First-principles data

MACE-MPA-0 (machine-learned potential) run on SrPO₃F in P2₁/c, point defect Oᵢ⁰, 24 atoms per supercell, pure elements as reference finished: E_form = 2.09 eV
r2SCAN+rVV10 run on V4CP2N in P-3m1, neutral N vacancy, 32-atom cell finished: near-Fermi-level density of states (DOS, window half-width ≈ 0.4 eV) = 0.502 states/eV per atom
LDA run on Y2Cu4GaAl3 in P-4m2 finished: near-Fermi-level density of states (DOS, window half-width ≈ 0.4 eV) = 0.481 states/eV per atom
r2SCAN+rVV10 run on Ti₅O₂ (001) in C2/c, 10.7 Å thick film finished: near-Fermi-level density of states (DOS, window half-width ≈ 0.2 eV) = 0.739 states/eV per atom